When C10H6I6N2O2 (P-1, #2) is calculated with LDA (remark: doubtful), the me* is 2.53 mₑ. When Mg4CdZnS6 (P2/m, #10) is calculated with r²SCAN, the me* is 0.33 mₑ. We ran PBEsol+D3 on tetragonal CHN (I4mm, #107) (under an applied pressure of 1 GPa) (remark: doubtful) and found that its me* is 1.20 mₑ. We ran rVV10 on C26H18N4Ni (Cmc21, #36) and found that its me* is 2.35 mₑ. We ran GGA-PBEsol on Na2Nb2Se3Te (P3m1, #156) and found that its me* is 0.52 mₑ. When Sc2Si4O11 (P-1) (at 1.5 GPa) is calculated with r²SCAN+D3(BJ), the me* is 1.58 mₑ. When chalcopyrite CuGaTe2 (-1.5% uniaxial strain parallel to [100]) is calculated with GGA-PBEsol, the me* is 0.04 mₑ. When Rb3AlF6 (I4/m, #87) is calculated with rev-vdW-DF2, the me* is 0.48 mₑ.